Task: estimate the G0W0@r2SCAN, before the exciton result for InScTe3 (Cmc21, no. 36).
Answer: computed QP gap E_g (G₀W₀, no e–h interaction) 1.48 eV